12-cation-layer α-Al2O3(10-10) slab (corundum, R-3c) in vacuum, Miller indices referred to a 4.8 × 4.8 × 13.0 Å cell, 3 NH3 adsorbed per 62 Å² surface cell on each side
functional: r²SCAN+rVV10
remark: not checked against measurements
mean metal–ligand bond length of surface NH2 species attached to 2 metal centres: 1.98 Å
avg. NH2 Bader charge (at the surface, bound to 2 cations): -0.80 e
average bond length of surface NH3 bonded to 1 metal atom: 2.03 Å
average Bader charge of surface NH3 bonded to 1 cation: 0.00 e
average bond length of 2-fold coordinated surface O: 1.76 Å
average Bader charge of 2-fold coordinated surface O: -1.65 e

pristine (100) face of TiN, ordered monolayer of the phosphonic acid C8H19O3P (R-PO(OH)2 → RPO3* + H2, R = octyl), 3.2 molecules per square nanometre, with 2 in the computational cell
functional: optB88-vdW on rev-vdW-DF2 geometries
remark: this kind of calculation missed its lab check; such changes were mostly too negative; noisy by about 0.05 eV
work function change upon coating: 0.78 eV

Cl_O in a-InGaZnO4 (cooling rate 270 K/ps)
functional: r2SCAN
remark: a learned potential made the glass; not checked against measurements; the sites that gave a value needn't be typical
site-to-site spread (1σ) in the reaction energy of filling V_O from ½Cl2 (empty q = 0, filled q = +1, EF at the CBM): 0.51 eV
site-to-site spread (1σ) in the reaction energy of filling V_O from ½Cl2 (empty q = +2, filled q = +1, EF at the CBM): 0.93 eV

clean Ru(0001) surface, reaction Ru(tmm)(CO)3 → C7H5O3Ru* + H* (by C-H scission; Ru(tmm)(CO)3 = tricarbonyl(trimethylenemethane)ruthenium) at a full inhibitor layer of 2,2,6,6-tetramethyl-3,5-heptanedione (enol) (bound by Hthd → C11H19O2* + ½ H2; 1.9 per nm²), 1.57 nm² of surface per supercell
functional: rev-vdW-DF2//r²SCAN+rVV10
remark: not checked against measurements; an unconfirmed saddle; the inhibitors move aside, over an unknown barrier; the top may be a constrained point on the way into the layer
transition-state energy relative to the separated reactants: 1.98 eV
activation barrier from the adsorbed state: 2.44 eV
transition-state destabilization by the inhibitor (positive if raised), inhibited minus uninhibited surface at their respective best sites: 5.01 eV

amorphous Al2O3 on amorphous SiO2, O atom (bonded to 1 H at 0.98 Å and 2 Al at 1.76 to 1.92 Å; bonded to the added H; 5.6 Å into the amorphous Al2O3 from the interface) at interstitial H (charge +1; 5.1 Å into the amorphous Al2O3 from the interface) in a stack
functional: r²SCAN ΔSCF on HSE06 geometries
remark: atoms' shifts narrowly missed their lab check; one small model of the interface; includes a wider rearrangement of the stack
O 1s core-level shift with respect to the mean binding energy in the interior of a-Al2O3 without the defect: 1.41 eV

missing O atom near the interface of amorphous Al2O3 with amorphous InGaZnO4, a-InGaZnO4 side, 1.5 Å from interface 1, local coordination 1 Ga + 2 In
functional: HISS
remark: one site in one model; shallow levels aren't counted; a nearby site is lower; a lower state of another sort isn't counted; the carrier is trapped on other atoms nearby; a lower structure may be missing
thermodynamically stable charge state with EF at the valence band maximum of amorphous InGaZnO4: 2 e
charge state of lowest formation energy at the conduction band minimum of amorphous InGaZnO4: 0.00 e

gas-phase reaction Si(CH3)3(N(CH3)2) + SiH(OSiH3)3 → Si(CH3)3(Si(OSiH3)3) + HN(CH3)2, second reactant: a molecular model of a hydride; surface modeled: silica
functional: PW6B95-D3(BJ)//ωB97X-D3(BJ)
remark: not checked against measurements
ΔH of reaction at 298 K: 63.1 kJ/mol

L12 Al3Sc (space group Pm-3m), r2SCAN structure
functional: LAK + Boltzmann transport with a constant relaxation time
remark: the same calculation in r2SCAN missed its lab check on Hall coefficients for a constant mean free path
ordinary low-field Hall coefficient RH at 295 K (negative for electrons): -2.71 ×10⁻¹⁰ m³/C

Si(100)-(2×1):H with H–Si–Si–H dimers, O atom (in CH3O; bonded to C, and to Si of the surface) of reacted HCHO (turned into CH3O (with H from the slab, on Si)), surface concentration Γ = 0.85 nm⁻²
functional: HSE06 ΔSCF on r²SCAN+rVV10 geometries
remark: not checked against measurements; other products may be lower
O 1s binding energy minus that of O bonded to C in gaseous HCHO: -3.10 eV

defect of charge +2 consisting of holes self-trapped as a peroxide in an amorphous oxide of indium, gallium and zinc in the atomic ratio 2:1:1, charge +2, as a peroxide ion, with O bonded to In at 2.21 Å, In at 2.24 Å, In at 2.46 Å, and O bonded to Ga at 2.02 Å, Zn at 2.04 Å, Zn at 2.48 Å
functional: r2SCAN
remark: a learned potential made the glass; the holes would rather be in the valence band
O–O bond distance: 1.496 Å
harmonic frequency of the defect's highest localized mode with the host clamped: 823 cm⁻¹
Bader charge averaged over those O atoms: -0.71 e

short-circuited metal-insulator-metal stack (metal: Al(111), insulator: wurtzite GaN(0001)), 8 cation planes thick, fcc Al strained to fit the film, single domain
functional: self-consistent HSE06 on r²SCAN+rVV10 geometries
remark: not checked against measurements; an electrode reconstructed; an interface reacted; sensitive to the k-mesh; a hybrid is unreliable in the metal
normal component of the electric field within the film (negative if directed against the polarisation): 1.2 MV/cm

the reaction Ni(CH2CHCH2)2(g) + 2/3 Si3H8(g) → NiSi2(s) + 2 CH3CHCH2(g) + 5/3 H2(g)
functional: ωB97M-V with measured sublimation enthalpies and rev-vdW-DF2's formation energy of the solid
remark: this method missed its lab check
reaction enthalpy ΔH at T = 298 K: -3.86 eV

reaction Mo(acac)* → Mo* + acac* on Mo(111), acac: acetylacetonate
functional: rev-vdW-DF2
remark: this method puts whole depositions too far uphill
ΔE of reaction with adsorbates at infinite separation: -0.07 eV

the gas-phase dissociative ionization e⁻ + Et2S2 → CH3CH2SS⁺ + C2H5 + 2 e⁻, parent molecule: diethyl disulfide
functional: ωB97M-V//ωB97X-D3(BJ)
remark: not checked against measurements
minimum energy thermochemically required for the reaction at 0 K: 10.89 eV

4H-SiC (P63mc) with Sn on 6.25% of the C sites (3.0×10²¹ cm⁻³), periodic array of neutral dopants, site beside 4 Si (hexagonal), at the undoped r2SCAN lattice, site symmetry 3m, no spin-orbit coupling
functional: LAK on r²SCAN geometries
remark: not checked against measurements; another form is close in energy, and other methods may prefer it; the doped cell is a semimetal
doping-induced valence band edge shift (aligned at the host cores): -0.336 eV
spectral weight retained by the valence band edge: 69 %
projection of the VBM state onto Sn: 0.5 %

gaseous ZrCpMe2, name: (cyclopentadienyl)dimethylzirconium
functional: binary-encounter-Bethe (BEB) theory on Hartree-Fock orbitals with an ωB97M-V threshold
remark: not checked against measurements; Hartree-Fock's electronic state may differ from DFT's
total electron-impact ionization cross section Q_ion(50 eV): 21.2 Å²
total electron-impact ionization cross section Q_ion(70 eV): 22.1 Å²
total electron-impact ionization cross section Q_ion(100 eV): 21.3 Å²
total electron-impact ionization cross section Q_ion(200 eV): 16.6 Å²
total electron-impact ionization cross section Q_ion(500 eV): 9.65 Å²
total electron-impact ionization cross section Q_ion(1000 eV): 5.82 Å²

gaseous SiF3(NHMe), name: trifluoro(methylamino)silane
functional: B2GP-PLYP-D3(BJ)//ωB97X-D3(BJ)
remark: not checked against measurements; the ion is at best metastable; a dipole-bound anion wouldn't show in this basis
adiabatic electron affinity (EA_a): -0.88 eV

gas-phase reaction [InCl2(OAc)]2 → 2 InCl2(OAc)
functional: a collision-limit estimate on CCSD(T)//PBE0-D3(BJ)
remark: not checked against measurements
log10 k∞ (s⁻¹), upper bound, 200 °C: 7.7
log10 k∞ (s⁻¹), upper bound, 300 °C: 9.7
log10 k∞ (s⁻¹), upper bound, 400 °C: 11.1

CF3CO on the (111) surface of rhodium precovered with 4.0 nitrogen atoms per nm², slab area 1.01 × 10⁻¹⁴ cm² per cell
functional: optB88-vdW//rev-vdW-DF2
remark: the same calculation in rev-vdW-DF2 missed its lab check on clean surfaces
ΔEf [H2O(g)/CH4(g)/HF(g)/H2(g) reference]: 3.71 eV
change in adsorption energy relative to the clean surface (positive = weaker binding): 0.22 eV

V_O–Cl complex near the a-HfO2/a-In2O3 interface, 1.0 Å from interface 1 on the amorphous HfO2 side
functional: r2SCAN
remark: one site in one model; a lower structure may be missing; not checked against measurements
binding energy of Cl relative to a free Cl atom (positive if bound), Fermi level at midgap of amorphous In2O3: 2.26 eV
binding energy Eb referenced to an isolated Cl atom, positive for a bound state, for the Fermi level at the conduction band minimum of amorphous In2O3: 2.82 eV

clean Co(0001) surface, Si atom (in H4Si2; bonded to 2 H and Si, and to 3 Co of the surface; one of 2 alike) of reacted Si2H6 (split into H4Si2 (on Co) and 2 × H (on Co)), surface concentration Γ = 1.19 nm⁻²
functional: r²SCAN+rVV10
remark: other products may be lower
minimum Si–H bond length: 1.49 Å
distance from Si to its farthest bonded H neighbor: 1.66 Å
Si-Si bond distance: 2.55 Å
closest Si–Co contact distance to the surface: 2.27 Å
d_max(Si–Co_surf): 2.29 Å
perpendicular height above the outermost heavy atom of the adsorbate-free substrate: 1.8 Å

N vacancy near the Si3N4/GaN interface, polar faces of GaN, depth 1.4 Å in a-Si3N4 from interface 2 with the N face (000-1) of GaN, site with 3 Si neighbours
functional: HSE06
remark: one site in one model; one charge is only metastable; this method missed its lab check
E(+1/0) − EV, with EV of GaN: 3.31 eV
trap level (+1/0) below EC of GaN: -0.10 eV
E(+1/0) − EV, with EV of amorphous Si3N4: 2.98 eV
EC − Et (+1/0, a-Si3N4): 1.46 eV

Si0.5Ge0.5(100)-(2×1), with one H on each dimer atom, band of the rock of CH3 bonded to Si (mixed with the antisymmetric Si-C stretch of CH3 bonded to Si; the 2nd highest in wavenumber of 3 such; 2 modes per cell) at the reacting site after the step Si-H* + SiMe3(NMe2) → Si-SiMe3* + HNMe2, 1.2 nm² cell
functional: rev-vdW-DF2
remark: not checked against measurements; one random arrangement of the alloy; the product may have lower forms
integrated IR absorption intensity per cell, polarised along the surface normal: 1.4 km/mol

O_Ta in Ta(110) (site depth 4.6 Å), off-site relaxation of O
functional: rev-vdW-DF2
Δz of O from the topmost clean-surface atoms (positive outward): -4.63 Å
O off-centering distance: 1.54 Å
distance between O and the closest Ta atom: 2.12 Å
QTAIM charge of O: -1.30 e
maximum host-atom displacement: 0.36 Å

gas-phase dissociative ionization e⁻ + cod → C8H11⁺ (SMILES [CH]1/C=C\CC/C=C\C1) + H + 2 e⁻, parent molecule: 1,5-cyclooctadiene
functional: CCSD(T)//ωB97X-D3(BJ)
minimum energy thermochemically required for the reaction at 0 K: 10.49 eV

CH3I on the Si-terminated (10-12) surface of TaSi2
functional: r²SCAN+rVV10//rev-vdW-DF2
remark: the same calculation in rev-vdW-DF2 missed its lab check
surface binding energy of the adsorbate, Eb (negative if bound): -0.64 eV
E_f [CH4(g)/HI(g)/H2(g) reference]: 0.09 eV

isolated neutral Ti–Nb atom pair, in the lowest electronic state located
functional: scalar-relativistic r²SCAN
energy of the next electron configuration found above the lowest at 1.6 Å separation: 0.27 eV
energy of the next electron configuration found above the lowest at 1.8 Å separation: 0.44 eV
energy of the next electron configuration found above the lowest at 2 Å separation: 0.26 eV

antipolar o-HfO2 (Pbca) containing 12.5% Al and 6.25% Ce on a cation basis plus compensating V_O on 3.12% of the O sublattice, fully relaxed, single Hf26Al4Ce2O62 SQS
functional: HSE06 on r²SCAN+rVV10 geometries
remark: not checked against measurements
theoretical band gap Eg (counting any defect levels): 3.4 eV

gaseous CH3CF3, name: 1,1,1-trifluoroethane
functional: ωB97X-D3(BJ)
zero point energy (ZPE): 1.435 eV
smallest harmonic wavenumber: 230 cm⁻¹
maximum harmonic vibrational wavenumber: 3189 cm⁻¹

a shorted capacitor of tetragonal (P4mm) PbTiO3 (001) between RuO2-ended SrRuO3(001) electrodes, 9 cation planes thick, ending in PbO, cubic perovskite SrRuO3 strained to fit the film, abrupt single-domain model
functional: r²SCAN+rVV10
remark: not checked against measurements; the film is so thin that its interfaces distort its middle
normal component of the electric field within the film (negative if directed against the polarisation): -3.8 MV/cm

amorphous In-Zn oxide (In:Zn = 1:3), O atom (bonded to 2 In and 2 Zn; 2.71 Å from the defect) at interstitial H (charge -1; as H on metal; nearest metals In at 2.0 Å, In at 2.1 Å, Zn at 2.4 Å, Zn at 2.6 Å and Zn at 2.7 Å)
functional: r2SCAN
remark: such values missed their lab check; a learned potential made the glass; usually not the lowest form at this charge
electric quadrupole coupling constant C_Q of the O-17 nucleus: -1.35 MHz
EFG tensor asymmetry: 0.65

substitutional point defect Si_B in an unsupported h-BN monolayer
functional: r²SCAN+rVV10
remark: the conduction band edge is a weakly bound state; such values missed their lab check
(1+/0) CTL below the CBM: 4.15 eV
(0/1-) CTL below the CBM: 1.30 eV